Simulation summary

| Compound | Space group | Case | Functional | Remark | Step-step repulsion coefficient A (in an energy per length of A/w² for terraces of width w) [meV Å] |
|---|---|---|---|---|---|
| aluminium | Fm-3m | open step along [11-2] on the (111) surface, single-layer height, without reconstruction | RPBE on rescaled PBEsol geometries | not checked against measurements; not resolved from the numerical error | 19 |
| moly disilicide | - | step along [001] on the (110) surface, C11b structure, unreconstructed, one layer high | LDA on rescaled PBEsol geometries | not checked against measurements; fitted to a few narrow terraces | 655 |